Simulation summary

Sr2HfTe4 [Pbam]; AM05 (remark: doubtful: it includes the strain energy of another functional's geometry); formation energy: -1.22 eV per atom
Ti2AlN [P63/mmc], +1% biaxial strain in the (0001) plane; DFT (PBEsol); volume: 13.0 Å³ per atom
AlIn3As3Sb [#25], at 0.5 GPa; N12-SX; volume: 28.1 Å³ per atom
Mn3ZnS2Te2 [R3m]; DFT (PBEsol) (remark: not the ground state); volume: 24.6 Å³ per atom
ZnAg2GeSeTe3 [#8], with the lattice vectors of Ag2CdGeSeTe3; DFT (r2SCAN); mean distance to the nearest neighbour: 2.607 Å; mean distance from the Zn site to its 4 nearest neighbours: 2.712 Å
W5Ta3 [#229]; rMS-RPBEl; density of states within about 0.2 eV of the Fermi level: 0.478 states/eV per atom
TiHf2Se6 [#164]; HSE06+D3(BJ) (remark: without LO-TO splitting); highest zone-center phonon: 311 cm⁻¹
HgPb4S5 [#79]; hybrid DFT (HSE06); calculated band gap: 1.05 eV
cadmium gallium telluride (CdGa2Te4) [#111]; DFT (LDA); calculated smallest direct gap: 0.630 eV
PdV3 [#65]; SevenNet-l3i5 (machine-learned potential); lowest optical phonon at the zone centre (negative if imaginary): 37.78 cm⁻¹
LaNa2O6I [#148]; DFT (r2SCAN); formation energy: -1.81 eV per atom
ordered In0.75Ga0.25As [#156]; DFT (PBEsol); volume: 26.8 Å³ per atom
MoNbCN [#160], at 5 GPa; DFT (r2SCAN); lowest optical phonon at the zone centre (negative if imaginary): 167.1 cm⁻¹
Zn3Pt2Rh [#123]; DFT (r2SCAN); resistivity from phonons at 300 K (in the basal plane): 4.429 μΩ cm; resistivity from phonons at 300 K (along c): 5.124 μΩ cm; electron-phonon coupling constant λ: 0.121; electrons' mean free path at 300 K: 41.42 nm
CuPdCa2 [#225]; DFT (PBEsol); elastic constant C44: 28.07 GPa; Drude plasma energy (mean over directions): 5.671 eV; resistivity times mean free path, ρλ (mean over directions): 12.14 10⁻¹⁶ Ω m²; Poisson's ratio (Hill average): 0.295; longitudinal speed of sound in a polycrystal: 4.180 km/s; transverse speed of sound in a polycrystal: 2.254 km/s
AlB2PAs2 [#44], uniaxially strained by +2% along [010]; DFT (r2SCAN); volume: 16.0 Å³ per atom